r2SCAN+rVV10 run on amorphous SiO2 surface with an OH density of 4.1 nm⁻², reaction O-H* + HfCl4 → O-HfCl3* + HCl at a full inhibitor layer of benzoic acid (bound by PhCOOH + OH* → C7H5O2* + H2O; 3.4 per nm²), less one molecule per cell,, 1.45 nm² supercell (remark: not checked against measurements; one patch of a glass that a learned potential made; the slab has a lower form) finished: ΔE‡ relative to the separated reactants = -0.50 eV, barrier height measured from the adsorbed state = 1.11 eV, inhibitor-induced shift in transition-state energy (inhibited minus uninhibited surface, each at its best site) = 0.23 eV, ΔE_r for forming the adsorbed products from the non-interacting reactants = -0.51 eV, energy of the separated products relative to the separated reactants = -0.67 eV
optB88-vdW//r2SCAN+rVV10 run on Si(100)-(2×1), with one Cl on each dimer atom, reaction Cl* + HfCp(NMe2)3 → NMe2* + Hf(C5H5)Cl(NMe2)2 (HfCp(NMe2)3 = (cyclopentadienyl)tris(dimethylamido)hafnium), 1.18 nm² cell (remark: r2SCAN+rVV10 missed its lab check on barriers; a lower path may exist; an electron probably moves on adsorption) finished: barrier height measured from the adsorbed state = 1.21 eV